At the PBEsol (partly with r2SCAN force constants) + T-matrix and Boltzmann transport level, Ga-site Be (BeGa) in zinc-blende gallium(III) arsenide (space group F-43m, cubic) (charge state -1, free-carrier scattering neglected, defect concentration 1 × 10²⁰ cm⁻³, T = 300 K, RTA) (remark: the same calculation in r2SCAN missed its lab check on dopants that give free carriers; the defect's scattering is probably a little low) shows a phonon frequency (below which 50% of the heat is carried) of 1.4 THz and a phonon mean free path (below which 50% of the heat is carried) of 260 nm.
At the HSE06 (partly with r2SCAN force constants) + T-matrix and Boltzmann transport level, As on Si's site in 4H-SiC (space group P63mc) (4H polytype, quasi-cubic (k) Si site, charge +1, no free-carrier scattering, 1e20 defects/cm³, 300 K, relaxation-time approximation) (remark: the same calculation in r2SCAN missed its lab check on dopants that give free carriers; the defect's scattering is probably a little low) shows a phonon frequency (below which 50% of the heat is carried) of 3.2 THz and a phonon mean free path (below which 50% of the heat is carried) of 1100 nm.
According to HSE06 (partly with r2SCAN force constants) + T-matrix and Boltzmann transport, Ru on Al's site in wurtzite AlN (space group P63mc) (charge +1, no free-carrier scattering, 1e20 defects/cm³, 300 K, relaxation-time approximation) (remark: the same calculation in r2SCAN missed its lab check on dopants that give free carriers; the defect's scattering is probably a little low; from a small supercell, whose images affect the defect strongly) has a phonon frequency (below which 50% of the heat is carried) of 6.1 THz and a phonon mean free path (below which 50% of the heat is carried) of 71 nm.
At the PBEsol (partly with r2SCAN force constants) + T-matrix and Boltzmann transport level, Zn on a lattice site (ZnC) in diamond (carbon) (charge state +1, 3 unpaired electrons, free-carrier scattering neglected, defect concentration 1 × 10²⁰ cm⁻³, T = 300 K, RTA) (remark: the same calculation in r2SCAN missed its lab check on dopants that give free carriers; leaves out scattering by the defect's spin or reorientation; from a small supercell, whose images affect the defect strongly) shows a phonon frequency (below which 50% of the heat is carried) of 11 THz and a phonon mean free path (below which 50% of the heat is carried) of 190 nm.
According to r2SCAN + T-matrix and Boltzmann transport, interstitial Al (Al_i) in cubic boron arsenide (space group F-43m, cubic) (charge state +1, free-carrier scattering neglected, defect concentration 1 × 10²⁰ cm⁻³, T = 300 K, RTA) (remark: this method missed its lab check on dopants that give free carriers; rough, as its electronic state depends on the k-points) has a phonon frequency (below which 50% of the heat is carried) of 1.9 THz and a phonon mean free path (below which 50% of the heat is carried) of 850 nm.
According to PBEsol (partly with r2SCAN force constants) + T-matrix and Boltzmann transport, Ga-site Ge (GeGa) in α-gallia (charge state +1, free-carrier scattering neglected, defect concentration 1 × 10²⁰ cm⁻³, T = 300 K, RTA) (remark: the same calculation in r2SCAN missed its lab check on dopants that give free carriers; the defect's scattering is probably a little low) has a phonon frequency (below which 50% of the heat is carried) of 2.5 THz and a phonon mean free path (below which 50% of the heat is carried) of 65 nm.
At the HSE06 (partly with r2SCAN force constants) + T-matrix and Boltzmann transport level, interstitial Li (Li_i) in α-aluminium oxide (space group R-3c, rhombohedral) (charge state +1, free-carrier scattering neglected, defect concentration 1 × 10²⁰ cm⁻³, T = 300 K, RTA) (remark: the same calculation in r2SCAN missed its lab check on dopants that give free carriers; the defect's scattering is probably a little low) shows a phonon frequency (below which 50% of the heat is carried) of 4.6 THz and a phonon mean free path (below which 50% of the heat is carried) of 58 nm.
According to HSE06 (partly with r2SCAN force constants) + T-matrix and Boltzmann transport, Si on a lattice site (SiGe) in diamond-cubic germanium (1e20 neutral defects per cm³ at 300 K, in the relaxation time approximation) (remark: the same calculation in r2SCAN missed its lab check) has a phonon frequency (below which 50% of the heat is carried) of 1.3 THz and a phonon mean free path (below which 50% of the heat is carried) of 530 nm.
At the PBEsol (partly with r2SCAN force constants) + T-matrix and Boltzmann transport level, interstitial Al in MgO (space group Fm-3m) (charge +3, no free-carrier scattering, 1e20 defects/cm³, 300 K, relaxation-time approximation) (remark: the same calculation in r2SCAN missed its lab check on dopants that give free carriers; the defect's scattering is probably a little low) shows a phonon frequency (below which 50% of the heat is carried) of 5.9 THz and a phonon mean free path (below which 50% of the heat is carried) of 21 nm.
According to HSE06 (partly with r2SCAN force constants) + T-matrix and Boltzmann transport, B-site As (AsB) in boron nitride (space group F-43m, cubic) (charge state +2, free-carrier scattering neglected, defect concentration 1 × 10²⁰ cm⁻³, T = 300 K, RTA) (remark: the same calculation in r2SCAN missed its lab check on dopants that give free carriers; the defect's scattering is probably a little low; from a small supercell, whose images affect the defect strongly) has a phonon frequency (below which 50% of the heat is carried) of 11 THz and a phonon mean free path (below which 50% of the heat is carried) of 110 nm.
According to HSE06 (partly with r2SCAN force constants) + T-matrix and Boltzmann transport, Si-site Ga (GaSi) in beta-silicon nitride (space group P63/m, hexagonal) (charge state -1, free-carrier scattering neglected, defect concentration 1 × 10²⁰ cm⁻³, T = 300 K, RTA) (remark: the same calculation in r2SCAN missed its lab check on dopants that give free carriers; the defect's scattering is probably a little low; this method makes the pure crystal's conductivity far too high) has a phonon frequency (below which 50% of the heat is carried) of 3.2 THz and a phonon mean free path (below which 50% of the heat is carried) of 380 nm.
At the HSE06 (partly with r2SCAN force constants) + T-matrix and Boltzmann transport level, P-site O (OP) in zinc-blende boron phosphide (q = -1, O relaxed off-site, no electron–phonon scattering, defect density 1e20 cm⁻³, T = 300 K, relaxation time approximation) (remark: the same calculation in r2SCAN missed its lab check on dopants that give free carriers; from a small supercell, whose images affect the defect strongly) shows a phonon frequency (below which 50% of the heat is carried) of 2.7 THz and a phonon mean free path (below which 50% of the heat is carried) of 860 nm.
According to PBEsol (partly with r2SCAN force constants) + T-matrix and Boltzmann transport, interstitial Cu (Cu_i) in bixbyite indium sesquioxide (space group Ia-3, cubic) (charge state +1, free-carrier scattering neglected, defect concentration 1 × 10²⁰ cm⁻³, T = 300 K, RTA) (remark: the same calculation in r2SCAN missed its lab check on dopants that give free carriers; the defect's scattering is probably a little low; rough, as an atom is too loosely held to be harmonic) has a phonon frequency (below which 50% of the heat is carried) of 2.0 THz and a phonon mean free path (below which 50% of the heat is carried) of 30 nm.
According to PBEsol (partly with r2SCAN force constants) + T-matrix and Boltzmann transport, Li on Al's site in zinc-blende AlAs (space group F-43m) (charge -2, no free-carrier scattering, 1e20 defects/cm³, 300 K, relaxation-time approximation) (remark: the same calculation in r2SCAN missed its lab check on dopants that give free carriers; the defect's scattering is probably a little low; the change in the bonds probably reaches beyond the atoms calculated) has a phonon frequency (below which 50% of the heat is carried) of 1.4 THz and a phonon mean free path (below which 50% of the heat is carried) of 440 nm.
According to PBEsol (partly with r2SCAN force constants) + T-matrix and Boltzmann transport, interstitial Cu (Cu_i) in wurtzite zinc(II) oxide (charge state +1, free-carrier scattering neglected, defect concentration 1 × 10²⁰ cm⁻³, T = 300 K, RTA) (remark: the same calculation in r2SCAN missed its lab check on dopants that give free carriers; the defect's scattering is probably a little low) has a phonon frequency (below which 50% of the heat is carried) of 2.1 THz and a phonon mean free path (below which 50% of the heat is carried) of 55 nm.
At the PBEsol (partly with r2SCAN force constants) + T-matrix and Boltzmann transport level, Zn-site Er (ErZn) in indium gallium zinc oxide (space group R3m, rhombohedral) (ordered host, 1×10²⁰ defects per cm³ in charge state +1, at 300 K, within the RTA, excluding free-carrier scattering) (remark: the same calculation in r2SCAN missed its lab check on dopants that give free carriers; the defect's scattering is probably a little low; the real, disordered material conducts heat much less well) shows a phonon frequency (below which 50% of the heat is carried) of 1.3 THz and a phonon mean free path (below which 50% of the heat is carried) of 210 nm.
According to PBEsol (partly with r2SCAN force constants) + T-matrix and Boltzmann transport, Rh on a lattice site (RhSi) in diamond cubic silicon (charge state +1, free-carrier scattering neglected, defect concentration 1 × 10²⁰ cm⁻³, T = 300 K, RTA) (remark: the same calculation in r2SCAN missed its lab check on dopants that give free carriers; from a small supercell, whose images affect the defect strongly) has a phonon frequency (below which 50% of the heat is carried) of 1.4 THz and a phonon mean free path (below which 50% of the heat is carried) of 960 nm.
At the r2SCAN + T-matrix and Boltzmann transport level, Ge-site Zn (ZnGe) in zinc-blende GeSi (space group F-43m, cubic) (ordered host, 1×10²⁰ defects per cm³ in charge state -2, at 300 K, within the RTA, excluding free-carrier scattering) (remark: this method missed its lab check on dopants that give free carriers; the real, disordered material conducts heat much less well) shows a phonon frequency (below which 50% of the heat is carried) of 1.9 THz and a phonon mean free path (below which 50% of the heat is carried) of 910 nm.